Computed values

Task: estimate the transition-state theory on r2SCAN+rVV10 result for the etch step (*N)3Si(OH) + H2O(g) + H2O(g) → (*N)2Si(OH)2 + *NH + H2O(g) (H2O breaking the Si-N back bond, with a second H2O as the proton's relay) on (10-10)-oriented β-Si3N4 covered by NH2 and NH species at respective areal densities of 4.5 and 4.5 per nm² (1.32 nm² surface cell) (remark: this method missed its lab check on barriers).
Answer: log10 of the rate constant of crossing the barrier in s⁻¹ (from the adsorbed state, 25 °C) -30.7, log10 of the rate constant of crossing the barrier in s⁻¹ (from the adsorbed state, 250 °C) -12.7 and log10 of the rate constant of crossing the barrier in s⁻¹ (from the adsorbed state, 600 °C) -3.1

Task: estimate the harmonic transition-state theory on r2SCAN+rVV10//rev-vdW-DF2 result for Rh(acac)(CO)2(ads) → Rh(CH3C(O)CHC(CH2)O)(CO)2(ads) + H(ads) on Rh(111) at a preadsorbed Al coverage of 11.4 nm⁻² (1.57 nm² cell, acac: acetylacetonate) (remark: the same calculation in rev-vdW-DF2 missed its lab check on clean surfaces' barriers; the layer has a lower arrangement that the search missed; the surface itself rearranges; the search may have missed a lower arrangement of the layer; the slab's lower magnetic state isn't used; may be too fast, as any rise to the separated fragments isn't counted; further bonds break past the saddle).
Answer: log10 of the reaction probability per collision from the gas (300 °C) 0.0

Q: What does r2SCAN+rVV10 give for the band of the skeletal bend at CH bonded to two C and Ru (2 modes per cell) at the reacting site before the step O-Ru(C5H5)(CO)2* + H2O → O-Ru(OH)(CO)2* + CpH (earlier: RuCpEt(CO)2 binds at O-H and loses Et as C2H6) on hydroxylated α-cristobalite SiO2(101) (single silanols, 4.9 OH/nm²) (cell area 1.6 nm²) (remark: such values missed their lab check in r2SCAN+rVV10)?
A: The harmonic wavenumber (intensity-weighted mean) is 616 cm-1 and the harmonic wavenumber with D in place of H is 591 cm-1.

Q: What does PBEsol on HSE06 geometries give for a nearest-neighbor Ga_Al–Va_Al pair in wurtzite AlN (charge -2, spin 1/2, about Cs symmetry, nucleus: Al with 4 N at 1.88 to 1.90 Å, 4.6 Å from the atom with the most spin, mean of 2 alike)?
A: The quadrupole coupling eQVzz/h of ²⁷Al is 2.05 MHz and the net spin on the atom (in its Voronoi cell) is 0.003 electrons.

Q: What does r2SCAN ΔSCF on r2SCAN+rVV10 geometries give for a C atom (bonded to 3 H and C; one of 8 alike) of intact adsorbed Ti(OiPr)4 on clean Ru(0001) (at a coverage of 0.63/nm²) (remark: its lab check passed, but had no case like this)?
A: The core-level C 1s binding energy (from the Fermi level, calibrated to one measured line) is 284.95 eV.

Q: What does DFT (r2SCAN) give for an N dangling bond (backed by two Si) with added OH near the interface of Si4O5N2 on Si(001) (4.5 Å into the a-Si4O5N2 from interface 2) (remark: one site in one model; the site was built around H, so may be tight; a lower structure may be missing; not checked against measurements)?
A: The passivation reaction energy (negative if exothermic) exchanging atoms with O2 molecules and H2 molecules (Fermi level at mid-gap of Si) is -1.34 eV and the passivation reaction energy (negative if exothermic) from H2O, releasing 1/2 H2 (Fermi level at mid-gap of Si) is 1.14 eV.

Task: estimate the DFT (r2SCAN) result for a nearest-neighbor Si_Hf–Si_Hf pair in m-HfO2 (total magnetization (μB): 0 for q = 0, 1 for q = -1) (remark: one charge is never the lowest (negative U)).
Answer: mass-weighted displacement ΔQ between the charge states (0/-1) 6.26 amu^½ Å and largest displacement of an atom between the charge states (0/-1) 0.76 Å

Task: estimate the r2SCAN ΔSCF on r2SCAN+rVV10 geometries result for a Zr atom (bonded to 4 N, and to 2 O of the surface) of intact adsorbed Zr(NEtMe)4 on bare monoclinic ZrO2(-111) (coverage 0.75 per nm²) (remark: its lab check passed, but had no case like this; its calibration, in a metal, may not carry over; less sure for a transition metal in a compound).
Answer: core-level Zr 3d5/2 binding energy (from the vacuum level of the adsorbate-free surface, calibrated to one measured line) 185.68 eV